Computed values

MoW2N3 [R32], Ta substituting for W, 25% Ta by rSCAN → N(E) within ~0.4 eV of E_F 0.491 states/eV per atom
NaAgSc2TeSe3 [Pmmm, orthorhombic] by MS2 → N(E) within ~0.4 eV of E_F 0.238 states/eV per atom
KPb2 [Fd-3m, cubic] by PBEsol → N(E) within ~0.4 eV of E_F 0.391 states/eV per atom
Ti3Mo3Al2C4 [P3m1, trigonal], tin substitutional on aluminum (Sn_Al) (next to 6 Al and 6 Mo), 25% Sn doping by LDA → N(E) within ~0.4 eV of E_F 0.461 states/eV per atom